Computed values

| formula | symmetry | method | remark | result | measured |
|---|---|---|---|---|---|
| NiMnF4 | P2, no. 3 | r²SCAN+U | - | largest site-resolved magnetic moment 4.24 μB; spontaneous magnetization 0.81 T; E(lowest non-FM order) − E(FM) -20 meV per magnetic atom | - |
| MgScTe2 | R3m, no. 160 | r2SCAN | the magnetic order is undecided | largest site-resolved magnetic moment 0.50 μB; spontaneous magnetization 0.10 T; Fermi-level spin polarization magnitude 35 %; E(lowest non-FM order) − E(FM) 4 meV per magnetic atom | - |
| FeNiAs | P4/nmm, no. 129 | r2SCAN | - | largest site-resolved magnetic moment 2.75 μB; spontaneous magnetization 0.81 T; Fermi-level spin polarization magnitude 23 %; E(lowest non-FM order) − E(FM) 9 meV per magnetic atom | - |
| RbMnF4 | R-3, no. 148 | r²SCAN+U | - | largest site-resolved magnetic moment 3.23 μB; spontaneous magnetization 0.48 T; E(lowest non-FM order) − E(FM) 9.8 meV per magnetic atom | RbMnF4 (phase not stated): ordered moment = 2.47 μB (for Mn, 1.5 K, neutron powder diffraction) |
| Fe2AlTe4 | Fd-3m, no. 227 | r2SCAN | - | largest site-resolved magnetic moment 3.25 μB; spontaneous magnetization 0.44 T; Fermi-level spin polarization magnitude 77 %; E(lowest non-FM order) − E(FM) 11 meV per magnetic atom | - |
| Na4PtCrSe4 | P2_1, no. 4 | PBE | - | largest site-resolved magnetic moment 3.34 μB; spontaneous magnetization 0.00 T; E(lowest non-FM order) − E(FM) -15 meV per magnetic atom | - |
| B2 HfCo | - | PBE | - | largest site-resolved magnetic moment 1.06 μB; spontaneous magnetization 0.34 T; Fermi-level spin polarization magnitude 29 %; E(lowest non-FM order) − E(FM) 27.3 meV per magnetic atom | - |
| MnRhGe | Ima2, no. 46 | r2SCAN | - | largest site-resolved magnetic moment 3.93 μB; Fermi-level spin polarization magnitude 36 % | - |
| Cs2TlGdO4 | R-3m, no. 166 | r2SCAN | - | largest site-resolved magnetic moment 6.87 μB; spontaneous magnetization 0.00 T; E(lowest non-FM order) − E(FM) -4 meV per magnetic atom | - |
| RbFe2O4 | C2/m | r²SCAN+U | - | largest site-resolved magnetic moment 3.97 μB; spontaneous magnetization 0.00 T; Fermi-level spin polarization magnitude 100 %; E(lowest non-FM order) − E(FM) -47 meV per magnetic atom | - |
| antiperovskite Eu3SnO | - | r2SCAN | - | largest site-resolved magnetic moment 6.68 μB; spontaneous magnetization 1.95 T; Fermi-level spin polarization magnitude 97 %; E(lowest non-FM order) − E(FM) 27 meV per magnetic atom | - |
| Y2FeBr2 | P2_1/m, no. 11 | r²SCAN+rVV10 | - | largest site-resolved magnetic moment 2.53 μB; spontaneous magnetization 0.00 T; Fermi-level spin polarization magnitude 0.0 %; E(lowest non-FM order) − E(FM) -31 meV per magnetic atom | - |